First-principles data

crystal & symmetry & functional & result \\
\hline
Ni$_{5}$Si$_{2}$P$_{3}$ & Pbca & r²SCAN & imaginary part of the dielectric constant due to interband transitions at 0.5 eV 63; imaginary part of the dielectric constant due to interband transitions at 0.75 eV 46; imaginary part of the dielectric constant due to interband transitions at 1 eV 40; imaginary part of the dielectric constant due to interband transitions at 1.25 eV 31; imaginary part of the dielectric constant due to interband transitions at 1.5 eV 28; imaginary part of the dielectric constant due to interband transitions at 2 eV 21 \\
Sn$_{5}$GaMg$_{6}$ & P2/m & r²SCAN & imaginary part of the dielectric constant due to interband transitions at 3 eV 17; imaginary part of the dielectric constant due to interband transitions at 5 eV 2.3 \\
Pd$_{5}$BaP$_{2}$ & Immm & r²SCAN & imaginary part of the dielectric constant due to interband transitions at 3 eV 10; imaginary part of the dielectric constant due to interband transitions at 5 eV 5.3 \\
Sn$_{3}$AgCa$_{4}$ & P4/mmm & r²SCAN & imaginary part of the dielectric constant due to interband transitions at 3 eV 8.1; imaginary part of the dielectric constant due to interband transitions at 5 eV 4.7 \\
Rh$_{2}$Mg$_{2}$Ge & P4/mbm & r²SCAN & imaginary part of the dielectric constant due to interband transitions at 3 eV 14; imaginary part of the dielectric constant due to interband transitions at 5 eV 8.3 \\
GeSbS & C2/m & r2SCAN+rVV10 & imaginary part of the dielectric constant due to interband transitions at 3 eV 8.5; imaginary part of the dielectric constant due to interband transitions at 5 eV 12 \\
Ca$_{2}$Sc$_{2}$CBi$_{2}$ & I4/mmm & r²SCAN & imaginary part of the dielectric constant due to interband transitions at 0.5 eV 15; imaginary part of the dielectric constant due to interband transitions at 0.75 eV 11; imaginary part of the dielectric constant due to interband transitions at 1 eV 9.4; imaginary part of the dielectric constant due to interband transitions at 1.25 eV 8.4; imaginary part of the dielectric constant due to interband transitions at 1.5 eV 8.0; imaginary part of the dielectric constant due to interband transitions at 2 eV 8.9 \\
Sr2SnGe2 & Cmmm & r²SCAN & imaginary part of the dielectric constant due to interband transitions at 3 eV 12; imaginary part of the dielectric constant due to interband transitions at 5 eV 6.1 \\
Ir$_{2}$RuSc$_{3}$Ge$_{3}$ & Amm2 & r²SCAN & imaginary part of the dielectric constant due to interband transitions at 0.5 eV 11; imaginary part of the dielectric constant due to interband transitions at 0.75 eV 11; imaginary part of the dielectric constant due to interband transitions at 1 eV 21; imaginary part of the dielectric constant due to interband transitions at 1.25 eV 18; imaginary part of the dielectric constant due to interband transitions at 1.5 eV 17; imaginary part of the dielectric constant due to interband transitions at 2 eV 15 \\
Zn$_{2}$CuRh & I4/mmm & r²SCAN & imaginary part of the dielectric constant due to interband transitions at 3 eV 8.9; imaginary part of the dielectric constant due to interband transitions at 5 eV 9.8 \\
Ba3In4Ge4 & Immm & r²SCAN & imaginary part of the dielectric constant due to interband transitions at 3 eV 17; imaginary part of the dielectric constant due to interband transitions at 5 eV 5.1 \\
GaIr$_{4}$Y$_{2}$Ge$_{3}$ & P-4m2 & r²SCAN & imaginary part of the dielectric constant due to interband transitions at 0.5 eV 45; imaginary part of the dielectric constant due to interband transitions at 0.75 eV 33; imaginary part of the dielectric constant due to interband transitions at 1 eV 37; imaginary part of the dielectric constant due to interband transitions at 1.25 eV 20; imaginary part of the dielectric constant due to interband transitions at 1.5 eV 22; imaginary part of the dielectric constant due to interband transitions at 2 eV 15 \\
WLaC$_{2}$ & Pnma & r²SCAN & imaginary part of the dielectric constant due to interband transitions at 0.5 eV 30; imaginary part of the dielectric constant due to interband transitions at 0.75 eV 24; imaginary part of the dielectric constant due to interband transitions at 1 eV 21; imaginary part of the dielectric constant due to interband transitions at 1.25 eV 23; imaginary part of the dielectric constant due to interband transitions at 1.5 eV 19; imaginary part of the dielectric constant due to interband transitions at 2 eV 15 \\
Sr2AgGeSi2 & Fmmm & r²SCAN & imaginary part of the dielectric constant due to interband transitions at 3 eV 12; imaginary part of the dielectric constant due to interband transitions at 5 eV 7.2 \\
Au$_{2}$AgCu$_{2}$Pd$_{2}$ & C2/m & r²SCAN & imaginary part of the dielectric constant due to interband transitions at 3 eV 9.4; imaginary part of the dielectric constant due to interband transitions at 5 eV 4.8 \\
Sn$_{2}$Cu$_{2}$Ca$_{3}$P$_{4}$ & P-3m1 & r2SCAN+rVV10 & imaginary part of the dielectric constant due to interband transitions at 0.5 eV 0.45; imaginary part of the dielectric constant due to interband transitions at 0.75 eV 0.11; imaginary part of the dielectric constant due to interband transitions at 1 eV 0.08; imaginary part of the dielectric constant due to interband transitions at 1.25 eV 0.39; imaginary part of the dielectric constant due to interband transitions at 1.5 eV 1.3; imaginary part of the dielectric constant due to interband transitions at 2 eV 5.1 \\
Ga$_{2}$AgRhLa & P4/nmm & r²SCAN & imaginary part of the dielectric constant due to interband transitions at 0.5 eV 75; imaginary part of the dielectric constant due to interband transitions at 0.75 eV 45; imaginary part of the dielectric constant due to interband transitions at 1 eV 37; imaginary part of the dielectric constant due to interband transitions at 1.25 eV 26; imaginary part of the dielectric constant due to interband transitions at 1.5 eV 25; imaginary part of the dielectric constant due to interband transitions at 2 eV 15 \\
PdNi$_{3}$La$_{2}$Si$_{4}$ & P-4m2 & r²SCAN & imaginary part of the dielectric constant due to interband transitions at 3 eV 11; imaginary part of the dielectric constant due to interband transitions at 5 eV 9.9 \\
LaIrZn3 & Cmcm & r²SCAN & imaginary part of the dielectric constant due to interband transitions at 0.5 eV 91; imaginary part of the dielectric constant due to interband transitions at 0.75 eV 58; imaginary part of the dielectric constant due to interband transitions at 1 eV 37; imaginary part of the dielectric constant due to interband transitions at 1.25 eV 34; imaginary part of the dielectric constant due to interband transitions at 1.5 eV 26; imaginary part of the dielectric constant due to interband transitions at 2 eV 17 \\
InMnCu$_{2}$S$_{4}$ & I-42m & r²SCAN & imaginary part of the dielectric constant due to interband transitions at 3 eV 4.7; imaginary part of the dielectric constant due to interband transitions at 5 eV 5.2 \\
Ir$_{3}$Ca$_{2}$As$_{4}$ & Fmmm & r²SCAN & imaginary part of the dielectric constant due to interband transitions at 3 eV 20; imaginary part of the dielectric constant due to interband transitions at 5 eV 8.1 \\
Bi$_{3}$PtTe & P2$_{1}$/m & r2SCAN+rVV10 & imaginary part of the dielectric constant due to interband transitions at 3 eV 18; imaginary part of the dielectric constant due to interband transitions at 5 eV 6.3 \\
AlCuAu$_{2}$ & I-4m2 & r²SCAN & imaginary part of the dielectric constant due to interband transitions at 3 eV 11; imaginary part of the dielectric constant due to interband transitions at 5 eV 5.8 \\
SnNiMg & Pnma & r²SCAN & imaginary part of the dielectric constant due to interband transitions at 0.5 eV 68; imaginary part of the dielectric constant due to interband transitions at 0.75 eV 43; imaginary part of the dielectric constant due to interband transitions at 1 eV 29; imaginary part of the dielectric constant due to interband transitions at 1.25 eV 25; imaginary part of the dielectric constant due to interband transitions at 1.5 eV 15; imaginary part of the dielectric constant due to interband transitions at 2 eV 10 \\
IrY$_{6}$Si$_{2}$ & P-62m & r²SCAN & imaginary part of the dielectric constant due to interband transitions at 0.5 eV 37; imaginary part of the dielectric constant due to interband transitions at 0.75 eV 39; imaginary part of the dielectric constant due to interband transitions at 1 eV 39; imaginary part of the dielectric constant due to interband transitions at 1.25 eV 30; imaginary part of the dielectric constant due to interband transitions at 1.5 eV 19; imaginary part of the dielectric constant due to interband transitions at 2 eV 11 \\
Sr4Pd2Bi5 & P2/m & r2SCAN+rVV10 & imaginary part of the dielectric constant due to interband transitions at 0.5 eV 56; imaginary part of the dielectric constant due to interband transitions at 0.75 eV 33; imaginary part of the dielectric constant due to interband transitions at 1 eV 29; imaginary part of the dielectric constant due to interband transitions at 1.25 eV 20; imaginary part of the dielectric constant due to interband transitions at 1.5 eV 15; imaginary part of the dielectric constant due to interband transitions at 2 eV 11 \\
Sn$_{3}$AlBa$_{2}$ & Cm & r²SCAN & imaginary part of the dielectric constant due to interband transitions at 3 eV 16; imaginary part of the dielectric constant due to interband transitions at 5 eV 6.5 \\
La6As2TeS3 & C2/m & r2SCAN+rVV10 & imaginary part of the dielectric constant due to interband transitions at 3 eV 5.0; imaginary part of the dielectric constant due to interband transitions at 5 eV 7.0 \\
Zr$_{6}$Si$_{2}$P & P-62m & r²SCAN & imaginary part of the dielectric constant due to interband transitions at 3 eV 14; imaginary part of the dielectric constant due to interband transitions at 5 eV 9.4 \\
Cr$_{3}$P & Pm-3n & r²SCAN & imaginary part of the dielectric constant due to interband transitions at 0.5 eV 44; imaginary part of the dielectric constant due to interband transitions at 0.75 eV 41; imaginary part of the dielectric constant due to interband transitions at 1 eV 45; imaginary part of the dielectric constant due to interband transitions at 1.25 eV 37; imaginary part of the dielectric constant due to interband transitions at 1.5 eV 29; imaginary part of the dielectric constant due to interband transitions at 2 eV 38 \\
Be$_{2}$PuNaH$_{8}$ & P-3 & r²SCAN & imaginary part of the dielectric constant due to interband transitions at 0.5 eV 2.0; imaginary part of the dielectric constant due to interband transitions at 0.75 eV 3.1; imaginary part of the dielectric constant due to interband transitions at 1 eV 2.1; imaginary part of the dielectric constant due to interband transitions at 1.25 eV 1.9; imaginary part of the dielectric constant due to interband transitions at 1.5 eV 0.46; imaginary part of the dielectric constant due to interband transitions at 2 eV 0.68 \\
Ag$_{4}$SF$_{2}$ & P2$_{1}$/m & r²SCAN & imaginary part of the dielectric constant due to interband transitions at 0.5 eV 0.96; imaginary part of the dielectric constant due to interband transitions at 0.75 eV 2.2; imaginary part of the dielectric constant due to interband transitions at 1 eV 2.4; imaginary part of the dielectric constant due to interband transitions at 1.25 eV 2.4; imaginary part of the dielectric constant due to interband transitions at 1.5 eV 2.6; imaginary part of the dielectric constant due to interband transitions at 2 eV 3.2 \\